Task: estimate the r2SCAN meta-GGA result for largely disordered Zr3Rh/a-Al2O3 (remark: a learned potential made the glass).
Answer: electrode work function (WF) after interface cleavage 3.490 eV and unrelaxed work of separation 4.309 J m-2

Q: What does r2SCAN+rVV10 give for rock-salt TbAs(100) grown on monoclinic Y2SiO5(10-1)?
A: The shortest distance across the interface is 2.26 Å and the dipole-induced potential shift at the interface is 0.96 eV.

Task: estimate the r2SCAN+rVV10 result for trigonal Sb2Te(0001) grown on rock-salt MgO(100) (remark: this method failed a lab check: work of separation).
Answer: work of separation 0.32 J m-2

Task: estimate the r2SCAN meta-GGA result for substitutional Zn on Ge or Si sites at the Ge/Si(110) interface (2D concentration of 1.59×10¹⁴ atoms per cm²).
Answer: energy on the substitutional site in the interior of Si relative to the main interface site 0.84 eV, substitutional impurity energy in the fifth atomic plane of silicon, referenced to the principal interfacial site 0.82 eV, relative energy (Si site in the 3rd Si atomic layer vs. main interface site) 0.75 eV, energy change on moving the impurity from the main interface site to a substitutional site in the second atomic layer of Si 0.67 eV, energy change on moving the impurity from the main interface site to a substitutional site in the first silicon atomic layer 0.44 eV and energy change on moving the impurity from the main interface site to a substitutional site in the first germanium atomic layer 0.17 eV

Q: What does r2SCAN+rVV10 give for orthorhombic FeSe2(010) grown on orthorhombic Te2SO7(010)?
A: The work of separation is 0.28 J m-2, the shortest distance across the interface is 2.12 Å and the dipole-induced potential shift at the interface is 0.21 eV.

Q: What does r2SCAN+rVV10 with HSE06 band edges give for the rhombohedral MnTiO3(01-12)/HfO2(011) [Pbca] interface?
A: The barrier height for holes going from MnTiO3 to HfO2 is 1.43 eV and the barrier height for electrons going from HfO2 to MnTiO3 is -1.22 eV.

Q: What does r2SCAN+rVV10 with HSE06 band edges give for the orthorhombic Sr2Si(100)/tetragonal Zr3GeO8(001) interface?
A: The barrier height for holes going from Sr2Si to Zr3GeO8 is 4.84 eV and the barrier height for electrons going from Zr3GeO8 to Sr2Si is -0.08 eV.

Task: estimate the r2SCAN meta-GGA result for the 3C-SiC(100)–AuIn2 interface.
Answer: interfacial energy per unit area (γ_int) 1.77 J m-2

Task: estimate the r2SCAN with HSE06 band edges result for the 3C-SiC(110)–Nb4N5 interface (remark: this method failed its lab check).
Answer: Schottky barrier height for electrons 0.43 eV and Schottky barrier height for holes 1.80 eV

Q: What does r2SCAN+rVV10 give for α-Pt2Si(101) grown on hexagonal AuSn(10-10)?
A: The work of separation is 1.76 J m-2, the shortest distance across the interface is 2.55 Å and the work function of Pt2Si minus that of AuSn is 0.61 eV.

Task: estimate the r2SCAN with HSE06 band edges result for Co2P on Si(001) (remark: this method failed its lab check).
Answer: Schottky barrier height for electrons 0.56 eV and Schottky barrier height for holes 0.56 eV

Task: estimate the r2SCAN+rVV10 with HSE06 band edges result for the cubic MgSe2(100)/cubic RbCaF3(100) interface.
Answer: barrier height for holes going from MgSe2 to RbCaF3 4.40 eV and barrier height for electrons going from RbCaF3 to MgSe2 -1.65 eV